PET-OMat-S (machine-learned potential) predicts that the hexagonal CaPtGe(10-10) surface (No. 189) (6.1-Å-thick slab) has a surface energy of 0.82 J/m2.

DFT (PBEsol) predicts that a substitutional Ru impurity at the Fe site in tetragonal Mn2FeNi (No. 123) (sublattice concentration 1/8) has a density of states within about 0.4 eV of the Fermi level of 1.088 states/eV per atom, a spin polarisation near the Fermi level of 28.65 %, a net spin moment of the cell of 58.58 μB and a largest spin moment on one atom of 2.834 μB.

optPBE-vdW predicts that rhombohedral NiCu3Al3 (No. 160) (remark: doubtful: it includes the strain energy of another functional's geometry) has a formation energy of -0.17 eV/atom.

r2SCAN+D3(BJ) gives the rhombohedral Y2SnC(11-20) surface (No. 166) (3.6-Å-thick slab) a surface energy of 1.22 J/m2.